cubic Ac4Si3 in I-43d by r2SCAN+rVV10 -> density 7.23 g/cm3, cohesive energy per atom 4.92 eV/atom, D(EF) 0.016 per eV per atom
trigonal ScHfTiC2 in P-3m1 by r2SCAN -> density 6.83 g/cm3, energy above the lowest-energy combination of other phases 81 meV per atom, cohesive energy per atom 6.84 eV/atom, D(EF) 0.33 per eV per atom